We ran LDA on tetragonal Ba2SrIn [P4/mmm] (remark: doubtful: it includes the strain energy of another functional's geometry) and found that its formation energy is -0.2 eV/atom.
When a neutral H vacancy (site 3 of 5) in InNH5OF4 [P-1] (24-atom cell) is calculated with PBEsol, the calculated widest gap near the Fermi level is 2.884 eV and the calculated gap between filled and empty levels is 1.447 eV.
We ran PBEsol on Vac_O (q = 0) (next to 3 Ti and 1 V) in monoclinic Ti2VO5 [C2/c] (32-atom supercell, referenced to the pure elements) (remark: doubtful: it relaxed to a cell whose proportions differ from the given one's by over 8%) and found that its formation energy is 5.4 eV.
We ran r²SCAN+D3(BJ)-ATM on V_S (q = 0) (site 6 of 8) in monoclinic BeCdZn2S4 [Cm] (32-atom supercell, referenced to the pure elements) (remark: doubtful: it includes the strain energy of another functional's geometry) and found that its formation energy is 3.6 eV.
When Zn_Ag (5-fold site) in triclinic Ag2S2O7 [P-1] (1 out of 8) is calculated with PBEsol, the mean distance from the doped site to its 5 nearest neighbours is 2.064 Å and the change in volume per atom is 4.735 %.
We ran HSE06 on the monoclinic KMnCl3 (001) surface [P21/m] (d_slab = 8.0 Å) (remark: not the ground state) and found that its ionization potential is 6.9 eV.
We ran PBEsol on V_Ir (q = 0) in tetragonal MgIr2O6 [P42/mnm] (supercell size: 36 atoms) and found that its density of states within about 0.4 eV of the Fermi level is 0.504 states/eV per atom.
When Fe_Mo (site 2 of 2) in monoclinic Zn3Mo2O9 [P21/m] (1 out of 4) is calculated with r²SCAN+rVV10, the calculated widest gap near the Fermi level is 1.506 eV and the calculated gap between filled and empty levels is 1.506 eV.
When Au_Ag in tetragonal MgAgSn [I4/mmm] (1 out of 10) is calculated with r²SCAN+rVV10, the density of states within about 0.4 eV of the Fermi level is 0.334 states/eV per atom.
We ran r²SCAN+rVV10 on Br_Se (site 5 of 5) in monoclinic Hf4S2Se5Te [Pm] (1 out of 10) (remark: doubtful) and found that its net spin moment of the cell is 0.048 μB and its largest spin moment on one atom is 0.015 μB.
We ran HSE06 on Hf_Nb (site 1 of 2) in monoclinic Nb6C5 (1 out of 18) and found that its substitution energy is -0.7 eV.
We ran rev-vdW-DF2 on Fe_Co (next to 9 Co and 3 Ni) in rhombohedral Co3PdNi [R3m] (16.7% Fe substitution) and found that its density of states within about 0.4 eV of the Fermi level is 1.153 states/eV per atom, its spin polarisation near the Fermi level is -56.43 % and its largest spin moment on one atom is 2.511 μB.
When Ta_Zr (q = 0) in trigonal Hf2Zr2TaSe10 [P-3m1] (supercell size: 45 atoms) is calculated with r²SCAN+D3(BJ), the density of states within about 0.4 eV of the Fermi level is 0.276 states/eV per atom.
We ran GFN1-xTB (tight binding) on V_W (q = 0) in triclinic NbWS4 [P1] (supercell size: 36 atoms) (remark: doubtful: this method may have relaxed the cell to another structure than the given one) and found that its density of states within about 0.4 eV of the Fermi level is 0.567 states/eV per atom.
When V_Mg (q = 0) (next to 12 Co, 1 Mg and 3 Nb) in trigonal Mg3NbCo8 [P3m1] (36-atom supercell, referenced to the pure elements) is calculated with r²SCAN+rVV10 (remark: doubtful: it includes the strain energy of another functional's geometry), the formation energy is 2.3 eV.
We ran SevenNet-l3i5+D3(BJ) (machine-learned potential) on Sb_Se (site 4 of 6) in trigonal Hf3TiS2Se6 [P3m1] (1 out of 18) and found that its substitution energy is 2.2 eV.